Task: estimate the r2SCAN result for a Si dangling bond (backed by three O) with added NH2 near the interface of SiO2 on Si0.75Ge0.25(001) strained to Si (3.6 Å into the amorphous SiO2 from interface 2) (remark: one site in one model; this method missed its lab check).
Answer: N-H bond distance, charge state 0 1.008 Å, ν̃_harm(N-H), charge state 0 3603 cm⁻¹, N-H stretch wavenumber with anharmonic correction, charge 0 3457 cm⁻¹, harmonic vibrational frequency of the N-D stretch, charge 0 2633 cm⁻¹ and anharmonic N-deuterium stretching vibrational frequency in the 0 charge state 2555 cm⁻¹

Task: estimate the r2SCAN result for an N dangling bond (backed by two Si) with added H near the interface of SiO2 on Si3N4 (model 2) (5.1 Å into the amorphous Si3N4 from interface 1) (remark: one site in one model; this method missed its lab check).
Answer: N-H bond distance, charge state 0 1.012 Å, ν̃_harm(N-H), charge state 0 3543 cm⁻¹, N-H stretch wavenumber with anharmonic correction, charge 0 3392 cm⁻¹, harmonic vibrational frequency of the N-D stretch, charge 0 2589 cm⁻¹ and anharmonic N-deuterium stretching vibrational frequency in the 0 charge state 2508 cm⁻¹

Task: estimate the r2SCAN result for a (V_O + 2H) defect near the interface of SiO2 with the GaN(1-100) substrate (0.7 Å into the amorphous SiO2 from interface 1) (remark: one site in one model; this method missed its lab check).
Answer: N-H bond distance, charge state +2 1.021 Å, ν̃_harm(N-H), charge state +2 3442 cm⁻¹, N-H stretch wavenumber with anharmonic correction, charge +2 3297 cm⁻¹, harmonic vibrational frequency of the N-D stretch, charge +2 2515 cm⁻¹ and anharmonic N-deuterium stretching vibrational frequency in the +2 charge state 2437 cm⁻¹

Task: estimate the r2SCAN result for a regular Ge-Ge bond with added NH near the interface of GeO2 on Ge(001) (1.1 Å into the Ge from interface 1) (remark: one site in one model; this method missed its lab check).
Answer: N-H bond distance, charge state 0 1.023 Å, ν̃_harm(N-H), charge state 0 3396 cm⁻¹, N-H stretch wavenumber with anharmonic correction, charge 0 3243 cm⁻¹, harmonic vibrational frequency of the N-D stretch, charge 0 2482 cm⁻¹ and anharmonic N-deuterium stretching vibrational frequency in the 0 charge state 2399 cm⁻¹